Calculated properties

Within r²SCAN+rVV10, adsorption system of HCOOH on hydroxylated ZrO2(-111) (monoclinic phase), 4.5 bridging OH nm^-2 (molecularly adsorbed at 0.75 per nm²) (remark: at best metastable, as a reacted form is lower in r2SCAN+rVV10; a bond of the surface opens) is found to have a shortest O-Zr bond length between adsorbate and surface of 2.13 Å, a shortest C-O bond length between adsorbate and surface of 1.44 Å, a shortest H···O hydrogen-bond distance in O-H···O, adsorbate as donor of 1.80 Å, a largest change in C-O bond length on adsorption of 0.145 Å, a largest change in O-H bond length on adsorption of 0.014 Å and a largest change in C-H bond length on adsorption of 0.003 Å.